| Formula | Symmetry | System | observed | Theory | Remark | Result |
|---|---|---|---|---|---|---|
| Cu3NbS2Te2 | No. 35 | - | - | HSE06 hybrid DFT | - | calculated width of the largest electronic gap close to E_F 1.720 eV; calculated HOMO-LUMO gap 1.720 eV |
| RaCd2P2 | No. 139 | neutral interstitial Cd, 25-atom host supercell | - | HSE06 hybrid DFT | - | calculated width of the largest electronic gap close to E_F 0.313 eV; calculated HOMO-LUMO gap 0.112 eV |
| MgCu2SiS4 | No. 31 | S-site Te (site 2 of 3), site fraction 1/16 | undoped MgCu2SiS4 (orthorhombic, Pmn21): band gap = 3.2 eV | r2SCAN+D3(BJ)-ATM | - | calculated width of the largest electronic gap close to E_F 1.973 eV; calculated HOMO-LUMO gap 1.973 eV |
| ordered ZnS0.25Te0.75 | No. 156 | Zn-site Au (site 4 of 4), site fraction 1/16 | - | HSE06 hybrid DFT | doubtful | calculated width of the largest electronic gap close to E_F 0.913 eV; total magnetic moment per cell 0.000 μB; maximum local spin moment 0.000 μB |
| TiRuAl2 | No. 216 | Ti-site Zr, site fraction 1/16 | - | DFT-LDA | - | calculated width of the largest electronic gap close to E_F 0.398 eV; calculated HOMO-LUMO gap 0.398 eV |
| CsHgAlF6 | No. 149 | neutral interstitial F, 27-atom host supercell | - | DD-RSH-CAM | doubtful | calculated width of the largest electronic gap close to E_F 5.817 eV |
| ordered Ge0.1875Si0.8125 | No. 5 | - | - | HSE06 hybrid DFT | - | calculated width of the largest electronic gap close to E_F 0.992 eV; calculated HOMO-LUMO gap 0.992 eV |
| alpha-copper indium selenide | - | Se-site Cl, site fraction 1/16 | undoped CuInSe2 (chalcopyrite, I-42d): band gap = 1.04 eV | HSE06 hybrid DFT | - | calculated width of the largest electronic gap close to E_F 0.621 eV; calculated HOMO-LUMO gap 0.000 eV |